Computed values

AlCl3 adsorbed on the mixed aluminum/scandium-terminated (111) face of Al3Sc already covered with 5.2 iodine atoms per square nanometer (1.16 nm² cell) was studied in r²SCAN+rVV10//rev-vdW-DF2 (remark: the same calculation in rev-vdW-DF2 missed its lab check on clean surfaces; it binds differently on the clean surface), where its adsorption energy relative to that on the clean surface (positive = destabilized) equals 0.81 eV.

An O atom (bonded to 3 In and 1 Zn; 2.84 Å from the defect) at an O vacancy holding one H (charge +1; as H on metal; the missing O was bonded to 1 In, 1 Ga and 1 Zn; nearest metals Ga at 1.7 Å, Zn at 1.8 Å, In at 2.3 Å, Zn at 3.4 Å and In at 3.5 Å) in amorphous In-Ga-Zn oxide (In:Ga:Zn = 5:1:3) was studied in LAK on r²SCAN geometries (remark: such values missed their lab check; a learned potential made the glass; the sign means little, as η is near 1), where its ¹⁷O quadrupole coupling C_Q (eQV_zz/h) equals -2.00 MHz.

Within DD-PBE0 on HSE06 geometries, V_O-Ti_Zr in monoclinic ZrO2 (charge 0, spin 1, on the O site with 3 Zr at a mean 2.09 Å, about C1 symmetry, nucleus: Zr with 6 O at 2.04 to 2.16 Å, 4.14 Å from the atom with the most spin) (remark: hardly checked against measurements for such a metal; the isotropic part lacks core polarization) is found to have a Zr-91 spin-dipolar hyperfine constant A_dip (A∥ = A_iso + 2A_dip) of -3.85 MHz.

A Ni_Mg center in ordered Mg0.25Zn0.75Se (P-43m) (an ordered alloy) was studied in DFT (r2SCAN), where its distance between Ni and its nearest neighbor Se in the +1 charge state equals 2.38 Å, its off-center displacement of Ni (charge state +1) equals 0.01 Å, its distance between Ni and its nearest neighbor Se in the 0 charge state equals 2.41 Å, its off-center displacement of Ni (charge state 0) equals 0.14 Å, its distance between Ni and its nearest neighbor Se in the -1 charge state equals 2.40 Å and its off-center displacement of Ni (charge state -1) equals 0.02 Å.

Within CCSD(T) with measured sublimation enthalpies, the reaction MoOCl4(g) + 4/3 NH3(g) → Mo(s) + 1/6 N2(g) + NO(g) + 4 HCl(g) is found to have a ΔH_298K for the reaction of 3.22 eV.

Pd2Al3 (P-3m1) (D513 structure, in shear on (11-20) along [0001], other stresses relaxed) was studied in DFT (r2SCAN) (remark: this method missed its lab check; the indices depend on the axes' setting, which may be turned 180° about c from the usual one), where its ideal shear strength (ISS) taken as the first peak in true stress equals 9.44 GPa and its ideal-strength-to-shear-modulus ratio equals 0.129.

Within HSE06 on r²SCAN+rVV10 geometries, layered hexagonal (held flat) GaN with Li on 8.33% of the cation sites and Ti on 16.7% of the cation sites (stress-free, one quasi-random Ga36Ti8Li4N48 cell) (remark: not checked against measurements) is found to have a relative energy (wurtzite phase = 0) of 294.6 meV per formula unit.

A Ti atom (in Cl3Ti; bonded to 3 Cl, and to S of the surface) of the adsorbed product of the step S-H* + TiCl4 → S-TiCl3* + HCl on SH- and H-passivated Ge(100)-2×1 (one of each per dimer, SH lining one side of the row and H the other) (coverage 0.78 per nm²) was studied in HSE06 ΔSCF on r²SCAN+rVV10 geometries (remark: not checked against measurements; the product may have lower forms; less sure, as electrons probably drifted into a level that the hole pulls down; less sure for a transition metal in a compound), where its Ti 2p3/2 CLS relative to Ti coordinated to 4 Cl in an isolated TiCl4 molecule equals -3.12 eV.

Within rev-vdW-DF2 with spin-orbit coupling, a bilayer of GaSe-type Ga2SSe (S-Ga-Ga-Se from the bottom) on ZrS2 in AbC BccB stacking (sites lettered from the bottom, anions in capitals, strained to a common lattice) (remark: not checked against measurements) is found to have a computed E_g of 0.78 eV.

The reaction N-H* + MgCp2 → N-Mg(C5H5)* + CpH (first ligand exchange) on TiN(111) capped by a complete NH layer occupying the next N layer's sites (0.93 nm² cell) was studied in r²SCAN+rVV10 (remark: not checked against measurements), where its reactant adsorption energy (negative if bound) equals -0.55 eV, its reaction energy after desorption of the gaseous product, relative to the separated reactants equals -0.66 eV, its energy of the adsorbed products relative to the separated reactants, before desorption equals -1.17 eV and its energy cost of desorbing the gaseous product from the surface equals 0.51 eV.

C2H5 on EtCp-precovered Ru(0001) (1.9 EtCp/nm²) (1.59 nm² cell) was studied in rev-vdW-DF2, where its smallest bond length between C of the adsorbate and Ru of the surface equals 2.16 Å, its smallest bond length between H of the adsorbate and Ru of the surface equals 1.97 Å, its maximum C–H bond distance in the adsorbate equals 1.15 Å and its intramolecular C–C bond length of the adsorbed species equals 1.53 Å.

Within LAK on r²SCAN geometries, heavily arsenic-doped SnO2 (P42/mnm) with 2.08% tin-site substitution (5.7×10²⁰ cm⁻³) (periodic array of neutral dopants, at the undoped r2SCAN lattice, no spin-orbit coupling) (remark: not checked against measurements) is found to have a Fermi level referenced to the CBM in the charged, jellium-compensated undoped cell with as many conduction electrons of 0.862 eV.